Computed values

formula, symmetry, functional, atomic volume [Å^3/atom]
cubic Zr4O, Pm-3m, DFT-r2SCAN, 18.8